Sc2YSe3 in P-3m1, no. 164 was studied in linear response in r2SCAN, where its electron-phonon coupling λ equals 1.18.
Within r²SCAN, Ir2MgSc in Fm-3m, no. 225 is found to have a magnetic moment of 0.00 μB per atom.